crystal; functional; remark; energy change on moving the impurity to this site from an equivalent site 5.7 Å below the surface [eV]
substitutional Mo at a top-layer Al site of the Al-terminated NiAl(100) surface; RPBE on rescaled rev-vdW-DF2 geometries; the same calculation in rev-vdW-DF2 missed its lab check on pure metals; -0.40